Simulation summary

an extra S atom in amorphous Ti42Si8N50, in one cell, at the highest saddle of the easiest endless path, with nearby atoms N 2.07, Si 2.14, Ti 2.29, Ti 2.55 Å away
functional: r2SCAN meta-GGA
remark: a learned potential made the glass; no mode is imaginary here, as the unstable one also moves the host
S vibrational frequency (frozen host, lowest of three modes): 131 cm⁻¹
S vibrational frequency (host atoms fixed, middle of three modes): 306 cm⁻¹
highest of the three local vibrational mode (LVM) frequencies of S in the frozen host: 384 cm⁻¹

an extra S atom in amorphous TiN, in one cell, at the most stable site, with nearby atoms Ti 2.43, Ti 2.46, Ti 2.47, Ti 2.48, Ti 2.52, Ti 2.59 Å away
functional: r2SCAN meta-GGA
remark: a most stable site has a host atom moved to another place, and a lower one may have been missed; a learned potential made the glass
S vibrational frequency (frozen host, lowest of three modes): 258 cm⁻¹
S vibrational frequency (host atoms fixed, middle of three modes): 325 cm⁻¹
highest of the three local vibrational mode (LVM) frequencies of S in the frozen host: 373 cm⁻¹